formula, space group, system, functional, surface energy [J/m²]
ZrAl2Si, I4/mmm, "(100) slab, 9.6 Å thin film", GGA-PBEsol, 1.73
IrB, P4/nmm, "(100) slab, 4.3 Å thin film", r²SCAN, 2.43